{"compound": "an isolated pair of neutral Y and Ba atoms", "system": "lowest electronic state found, spin-unrestricted", "method": "scalar-relativistic MP2", "remark": "unlike r2SCAN's", "2M_S at R = 0.7 Å": 1, "2M_S at R = 1.4 Å": 3, "2M_S at R = 1.5 Å": 3, "2M_S at R = 2 Å": 1, "2M_S at R = 2.6 Å": 1}
{"compound": "monoclinic HfO2", "space_group": "P21/c", "system": "interstitial F, charge -1, atom: O with 3 Hf at 2.06 to 2.11 Å, 1 F at 2.25 Å and 2 O at 2.47 to 2.64 Å, 2.2 Å from the defect", "method": "HSE06 ΔSCF on r2SCAN geometries", "remark": "such values missed their lab check", "O 1s core-level shift relative to the same site in the perfect crystal [eV]": -0.60, "ΔEB(O 1s) relative to the perfect-crystal O site average [eV]": -0.86}
{"compound": "AlN(10-10) fully covered with Al–NH2 and N–H groups (one adsorbate per top-layer Al or N)", "system": "band of the antisymmetric Mo-O stretch of O bonded to Mo (mixed with the twist of NH2 bonded to Al and Mo; one mode per cell) at the reacting site after the step N-H* + MoO2Cl2 → N-MoO2Cl* + HCl, 0.9 nm² cell", "method": "PBEsol", "remark": "the product may have lower forms", "mean bond length ⟨r⟩ of the stretching bonds [Å]": 1.733}
{"compound": "binding of neutral C6H8O7 to [TaO(OH)3(H2O)2] in water yielding [Ta(C6H6O7)(OH)3(H2O)] and 2 H2O", "system": "ligand, in any protonation state: citrate", "method": "PBE0-D3(BJ)/SMD//B3LYP-D4 with no outer waters", "remark": "not checked against measurements, and ωB97M-V/SMD's mean absolute error on binding constants is 8.1 log units", "log K at 25 °C": 14.0}
{"compound": "amorphous mixed oxide of indium, gallium and zinc in the atomic proportions 5:1:6", "system": "Ga atom (bonded to 5 O; to 4 O without the defect; 3.81 Å from the defect) at an O vacancy holding two H (charge 0; as two H on metals; the missing O was bonded to 2 In and 1 Ga; nearest metals Ga at 1.8 Å, In at 2.1 Å, Zn at 3.0 Å, In at 3.2 Å and Zn at 3.4 Å)", "method": "r²SCAN", "remark": "such values missed their lab check; a learned potential made the glass; includes a lasting rearrangement of the glass; the sign means little, as η is near 1", "⁷¹Ga QCC (C_Q) [MHz]": -6.7, "quadrupole asymmetry parameter η": 0.97}
{"compound": "GeSi3", "space_group": "P-4m2", "system": "Gd on Si's site, an ordered alloy, on the 2g site with 2 Si + 2 Ge neighbours at a mean 2.38 Å", "method": "HSE06", "remark": "a charge may not be stable; this method missed its lab check on levels", "ZPL (e⁻ capture at q = 0) [eV]": 0.48}
{"compound": "clean (110) facet of W", "system": "reaction HfCpCl3 → Hf(C5H5)Cl2* + Cl* (HfCpCl3 = trichloro(cyclopentadienyl)hafnium) at a full inhibitor layer of acetylacetone (enol) (bound by Hacac → C5H7O2* + ½ H2; 2.7 per nm²), 1.48 nm² cell, gas at 10 Pa", "method": "transition-state theory on rev-vdW-DF2//r2SCAN+rVV10", "remark": "not checked against measurements; from a constrained structure, not a true saddle; with estimated vibrations", "lg(k/s⁻¹) for the reaction starting from the adsorbed state, 250 °C": -4.4}
{"compound": "electron-attachment-induced ligand dissociation of gaseous ZrF4(py) into ZrF4⁻ and py", "system": "py: pyridine", "method": "PBE0-D3(BJ)//ωB97X-D3(BJ)", "remark": "not checked against measurements", "reaction threshold energy from thermochemistry at 0 K [eV]": 0.46}